r2SCAN meta-GGA predicts that CeThN2Te (space group Cmmm) has a share of the lattice thermal conductivity that is tunnelling between modes at 300 K by the Boltzmann equation in r2SCAN of 3 %, a ratio of the lattice thermal conductivity in r2SCAN at 300 K in the best direction to that in the worst of 3.1, a lattice thermal conductivity in r2SCAN at 300 K in the worst direction of 2.71 W/(m K), a mean width of the phonons, as a share of their frequency, in r2SCAN at 300 K of 1.2 %, a lattice thermal conductivity in its best direction at 300 K by the Boltzmann equation in r2SCAN of 8.32 W/(m K) and a free path beyond which half of the heat is carried at 300 K by the Boltzmann equation in r2SCAN of 16.7 nm.
DFT (PBEsol) gives C15 Al₂Ca (space group Fd3̄m) a product of λ and the phonons' mean square energy of 220 meV² and a logarithmic mean energy of the phonons that couple of 24.0 meV.
r2SCAN meta-GGA predicts that LaNiPb (space group I41md) has an energy above competing phases of 104 meV/atom and a states at Fermi level of 0.76 per eV per atom.
r2SCAN meta-GGA predicts that LiCl3 (space group Pnma) has a reflectance at 58.4 nm by TDDFT of 8.2 %, a reflectance at 30.4 nm by TDDFT of 0.23 %, a depth of absorption at 58.4 nm by TDDFT of 11.7 nm, a depth of absorption at 30.4 nm by TDDFT of 402.9 nm and a depth of absorption at 30.4 nm over that at 58.4 nm of 34.5.